First-principles data

At the hybrid DFT (HSE06) level, ZrV5W2 [No. 139] shows a formation energy of 0.13 eV per atom.
At the rVV10 level, PbGe12Si3 [No. 156] (remark: doubtful: it includes the strain energy of another functional's geometry) shows a formation energy of 0.11 eV per atom.
At the PET-OMat-S (machine-learned potential) level, Ti5Ta [P-62m] shows a formation energy of 0.05 eV per atom.
According to WC, HfNiCuIn [No. 216] has a formation energy of -0.36 eV per atom.
According to hybrid DFT (HSE06), ZrAuIn [No. 216] has a formation energy of -0.58 eV per atom.
According to r2SCAN+SOC, RbLiNa2SeS [No. 44] has a formation energy of -1.16 eV per atom.
At the PET-OMat-S (machine-learned potential) level, BaNiCu [No. 187] shows a formation energy of 0.07 eV per atom.
According to DFT (LDA), VNi2Zn [P4/mmm] has a formation energy of -0.29 eV per atom.
According to hybrid DFT (HSE06), Sr3Mg2CoO6 [No. 5] has a formation energy of -2.49 eV per atom.
According to rVV10, CaIn2Cl4 [C2/m] has a formation energy of -1.71 eV per atom.
At the PBEsol+SOC level, Ge2Si5C [No. 38] (remark: doubtful: it includes the strain energy of another functional's geometry) shows a formation energy of 0.28 eV per atom.
At the PBEsol+D3(BJ) level, La2InGa [P4/mmm] (remark: doubtful: it includes the strain energy of another functional's geometry) shows a formation energy of -0.51 eV per atom.
At the MS-PBEl level, WCo2Al3 [No. 123] shows a formation energy of -0.37 eV per atom.
According to MS1, NaBe4As3 [No. 166] has a formation energy of -0.26 eV per atom.
According to MACE-MPA-0 (machine-learned potential), Rb2Li2ThO4 [No. 12] has a formation energy of -2.40 eV per atom.
At the r2SCAN+SOC level, V3Ge [No. 123] shows a formation energy of -0.30 eV per atom. Experimentally, V3Ge (cubic, Pm-3n) has a formation enthalpy of -141.2 kJ/mol (298 K).
At the r2SCAN+SOC level, Ag3Si [No. 65] shows a formation energy of 0.25 eV per atom.
At the AM05 level, HgCdSe2 [No. 160] (remark: doubtful: it includes the strain energy of another functional's geometry) shows a formation energy of -0.39 eV per atom.
At the DFT (LDA) level, Cu2HfAs2 [No. 164] shows a formation energy of -0.42 eV per atom.
According to DFT (r2SCAN), La2AlPb [No. 38] has a formation energy of -0.63 eV per atom.
At the DFT-PBEsol level, Lu2AlSi2 [No. 71] shows a formation energy of -0.74 eV per atom.
According to MACE-MPA-0 (machine-learned potential), RuNi3Si2 [P4mm] has a formation energy of -0.48 eV per atom.
According to vdW-DF3-opt2, Na2AlGaS3Te [No. 1] has a formation energy of -1.04 eV per atom.
According to DFT (LDA), Cd3Hg2ZnS6 [P3m1] has a formation energy of -0.55 eV per atom.